First-principles data

When SrIrGe2 (R-3m) is calculated with HSE06, the Debye temperature from elastic constants is 240.7 K. When In3Ga3NPSb4 (Pmm2) is calculated with r2SCAN (remark: doubtful: the cell and its end members may not have kept one structure), the In6NPSb4–Ga6NPSb4 mixing energy (Pmm2 endmembers as reference) is 35.71 meV atom⁻¹. We ran LDA on H6O2ICl (R3m) (-3% biaxial strain in the (0001) plane) (remark: doubtful: it relaxed to a cell whose proportions differ from the given one's by over 8%) and found that its mean atomic volume is 12.4 Å^3/atom. When NbIr7 (Fm-3m) (on the lattice of ZrIr7) is calculated with r2SCAN, the bulk resistivity at room temperature is 13.0 μΩ·cm. When Sn3S2Se4 (P-3m1) ((0001) biaxial strain, ε_∥ = +4.5%, ε_⊥ = 0) is calculated with PET-OMAD-S+D3(BJ) (machine-learned potential) (remark: doubtful: it relaxed to a cell whose proportions differ from the given one's by over 8%), the ΔE vs. the undeformed cell is 39.60 meV atom⁻¹ and the average in-plane stress (σ_xx + σ_yy)/2 (tensile > 0) is 5.630 GPa. We ran r2SCAN on FeMn3Al2 (P4/mmm) and found that its mass per unit volume is 5.657 g/cm³, its mean nearest-neighbour distance is 2.578 Å and its average distance from Mn to its 8 nearest neighbors is 2.595 Å. When CsKS (R-3m) is calculated with PBEsol, the mean atomic volume is 38.1 Å^3/atom. We ran r2SCAN on Sr4Pd4Sb3As (Imm2) and found that its average distance from As to its 3 nearest neighbors is 2.509 Å. When TaCo2B4 (Immm) is calculated with r2SCAN, the mean atomic volume is 8.3 Å^3/atom. When In3AlAs3Sb (R3m) is calculated with PET-MAD-S 1.6 (machine-learned potential), the formation enthalpy is -0.34 eV atom⁻¹. We ran r2SCAN on BaSr3Au2O4I2 (Cm) and found that its formation enthalpy is -2.13 eV atom⁻¹. We ran LDA (VWN) on Cs2HgPo2 (C2/m) and found that its effective mass of electrons is 0.24 m_e.